HfCrAl4 in Pmma, (001) surface, 19.7 Å film; BEEF-vdW; work function 4.42 eV